CoMgK₂H₆(112̄0) slab (P3̄m1, no. 164), film thickness 11.5 Å by PBEsol => work function 2.54 eV
UAsTe(100) slab (P4/nmm, no. 129), film thickness 8.1 Å by LDA => average DOS within approximately ±0.2 eV of the Fermi level 2.798 states/eV per atom, spin polarisation in the vicinity of the Fermi level 97.63 %, highest spin magnetic moment among all atomic sites 1.861 μB
Au (Fm-3m), As substituting for Au, 1 in 27 by PET-OMat-S (machine-learned potential) => substitution energy 0.64 eV
Al₄GaRhSc (P4/mmm, no. 123), substitutional Zn impurity at the Al site (Zn_Al), 1/16 substitution by HSE06 => substitution energy 0.36 eV
AgAuZr₂ (I4/mmm, no. 139), substitutional In impurity at the Au site (In_Au), 1/8 substitution by r²SCAN => average DOS within approximately ±0.4 eV of the Fermi level 0.931 states/eV per atom
Ga₄NAs₃ (Amm2, no. 38) by r²SCAN => lattice parameter a 3.814 Å, lattice constant b 7.642 Å, lattice parameter c 10.77 Å
Au₂Ti (I4/mmm, no. 139), substitutional Fe impurity at the Ti site (Fe_Ti), 1/9 substitution by r2SCAN+rVV10 => substitution energy 1.79 eV
FeMn₃Hf₂ (R3̄m, no. 166), neutral Mn-on-Hf antisite (Mn_Hf), supercell size: 24 atoms, reference: pure elements by PBEsol => formation energy 1.35 eV
HfTaVSi6 (P2) by vdW-DF2 => average DOS within approximately ±0.4 eV of the Fermi level 0.296 states/eV per atom
VBiSrO₅ (P1̄, no. 2), neutral O vacancy defect (Va_O) (site 4 of 5), supercell of 32 atoms by vdW-DF2 => calculated max. energy gap near EF 1.815 eV, calculated gap between the highest occupied and lowest unoccupied levels 1.815 eV
CoRuTiGe(110) slab (F4̄3m, no. 216), film thickness 8.4 Å by PET-OMat-S (machine-learned potential) => surface energy σ 1.61 J m-2
K2GeCl6 (I4/m), neutral K vacancy, 36-atom cell by HSE06 => calculated max. energy gap near EF 2.683 eV, net spin magnetisation per cell 1 μB, highest spin magnetic moment among all atomic sites 0.055 μB